Simulation summary

We ran DFT (LDA) on tetragonal NbCrN2 (P4/mmm) (spins ferromagnetic) and found that its net magnetic moment is 0.5 μB per atom.
We ran DFT-PBE on MgCd2ZnO4 (P3m1) and found that its formation energy is -1.5 eV per atom.
When orthorhombic Ni3Fe2Mn (Pmmm) (+1.5% biaxial strain in the (100) plane, other dimensions held) is calculated with MEAM (force field), the energy relative to the unstrained cell is 6.379 meV/atom and the mean in-plane stress, positive in tension is 5.669 GPa.
When orthorhombic AlInCu (Fmmm) is calculated with DFT-PBE, the theoretical band gap is 0.0 eV.